Calculated properties

DFT (PBE) gives Cu4Hf3Ge2 (P-62m, no. 189) (+2.4% uniaxial strain along [11-20]) a density of states within about 0.2 eV of the Fermi level of 0.373 states/eV per atom. DFT (PBEsol) gives Mo3ZrCr4N8 (Cm, no. 8) (-1.2% uniaxial strain along [010]) a longest distance from Zr to its first shell of neighbours of 2.279 Å and a mean transverse strain of 0.299 %. DFT (PBE) predicts that chalcopyrite CuGaSe2 (I-42d) (+1% biaxial strain in the (001) plane) has an energy relative to the unstrained cell of 1.061 meV/atom and a mean in-plane stress, positive in tension of 0.750 GPa. r2SCAN meta-GGA predicts that Ba3ZrTi2O9 (P4/mmm) (+3% shear strain between [100] and [001]) has an energy relative to the unstrained cell of 4.288 meV/atom and a shear stress of 3.404 GPa.